Calculated properties

We ran DFT (LDA) on TaS2 in R-3m and found that its density of states N(E) averaged over approximately EF ± 0.4 eV is 0.466 states/eV per atom.
We ran DFT-PBEsol on CaMgY2 in P4mm and found that its density of states N(E) averaged over approximately EF ± 0.4 eV is 1.271 states/eV per atom.
We ran WC on Zr4PdPt3Ge4 in Pm and found that its density of states N(E) averaged over approximately EF ± 0.4 eV is 0.301 states/eV per atom.
We ran HSE03 on phosphorus at the nitrogen position (site 6 of 6) in HfZr4NbN6 in P3m1 (1 in 18) and found that its density of states N(E) averaged over approximately EF ± 0.4 eV is 0.291 states/eV per atom.
When a neutral Al vacancy (3-fold site) in CoAl3 in P-3m1 (36-atom cell) is calculated with r2SCAN+rVV10, the density of states N(E) averaged over approximately EF ± 0.4 eV is 0.472 states/eV per atom, the spin polarisation in the vicinity of the Fermi level is -26.72 %, the total spin moment per cell is 8.904 μ_B and the highest spin magnetic moment among all atomic sites is 1.365 μ_B.
We ran DFT (r2SCAN) on a neutral nickel antisite on the platinum site (next to 4 Fe and 8 Pt) in Fe4Pt5Ni4 in P-1 (26-atom cell) and found that its density of states N(E) averaged over approximately EF ± 0.4 eV is 0.663 states/eV per atom, its spin polarisation in the vicinity of the Fermi level is -57.97 %, its total spin moment per cell is 36.06 μ_B and its highest spin magnetic moment among all atomic sites is 3.347 μ_B.
We ran SCAN+rVV10 on OsAlO4 in P2_1/c and found that its density of states N(E) averaged over approximately EF ± 0.4 eV is 0.233 states/eV per atom, its spin polarisation in the vicinity of the Fermi level is -25.62 % and its highest spin magnetic moment among all atomic sites is 0.729 μ_B.
When iron at the manganese position in V2MoMn in Fm-3m (1 in 8) is calculated with hybrid DFT (HSE06), the density of states N(E) averaged over approximately EF ± 0.4 eV is 0.509 states/eV per atom.
When Cr8BC3 in P422 is calculated with r2SCAN-L, the density of states N(E) averaged over approximately EF ± 0.4 eV is 0.885 states/eV per atom and the energy relative to the composition-weighted average of Cr2B and Cr2C in their I4/mcm forms is 5.386 meV per atom.
We ran DFT (r2SCAN) on Ir7NiSn2Ge2 in Cm and found that its density of states N(E) averaged over approximately EF ± 0.4 eV is 0.625 states/eV per atom and its energy relative to the composition-weighted average of Ir7NiGe4 and Ir7NiSn4 in their C2/m forms is 5.081 meV per atom.
We ran DFT (r2SCAN) on cadmium at the gold position (site 1 of 3) in ordered Ba0.8Sr0.2Au in P4/mmm (10% Cd) and found that its density of states N(E) averaged over approximately EF ± 0.4 eV is 0.732 states/eV per atom.
When Hf substituting for Nb (site 2 of 2) in TaNb5Ir2 in P-4m2 (1 in 20) is calculated with DFT-PBEsol, the density of states N(E) averaged over approximately EF ± 0.4 eV is 0.711 states/eV per atom.
When ruthenium at the rhodium position in PdRh2Se4 in Fd-3m (25% Ru) is calculated with hybrid DFT (HSE06), the density of states N(E) averaged over approximately EF ± 0.4 eV is 0.435 states/eV per atom.
When ZrTi4NbN6 in P2/m is calculated with MN15-L, the density of states N(E) averaged over approximately EF ± 0.4 eV is 0.412 states/eV per atom.
We ran DFT (r2SCAN) on phosphorus at the carbon position (site 2 of 3) in Sn2Ge7C3 in Cm (1 in 9) and found that its density of states N(E) averaged over approximately EF ± 0.4 eV is 0.085 states/eV per atom.
We ran TM on iridium at the platinum position in B20 PtAl (1 in 16) and found that its density of states N(E) averaged over approximately EF ± 0.4 eV is 0.292 states/eV per atom.
When MgNi2 in Fd-3m is calculated with HSEsol, the density of states N(E) averaged over approximately EF ± 0.4 eV is 0.601 states/eV per atom.
When vanadium at the niobium position (site 1 of 2) in HfNb2Si2C5 in Cm (1 in 6) is calculated with DFT-PBEsol, the density of states N(E) averaged over approximately EF ± 0.4 eV is 0.362 states/eV per atom.
We ran HSEsol on a neutral vacancy on the titanium sublattice in TiPd3 in I4/mmm (32-atom cell) and found that its density of states N(E) averaged over approximately EF ± 0.4 eV is 0.468 states/eV per atom.
When NbMoSn2S8 in Pmm2 is calculated with hybrid DFT (HSE06), the density of states N(E) averaged over approximately EF ± 0.4 eV is 0.275 states/eV per atom.
We ran DFT-PBEsol on tin at the silicon position (site 1 of 3) in PtNi2Si3 in R3m (1 in 12) and found that its density of states N(E) averaged over approximately EF ± 0.4 eV is 0.405 states/eV per atom.
When NaTi7Al4N4 in Pm (close pair) is calculated with HISS, the density of states N(E) averaged over approximately EF ± 0.4 eV is 0.337 states/eV per atom.
We ran DFT (LDA) on oxygen at the carbon position in ZrTaAlC in P6_3mc (25% O) and found that its density of states N(E) averaged over approximately EF ± 0.4 eV is 0.331 states/eV per atom.
When PdGa4Al in I4/mcm is calculated with DFT (r2SCAN) (remark: doubtful), the density of states N(E) averaged over approximately EF ± 0.4 eV is 0.236 states/eV per atom.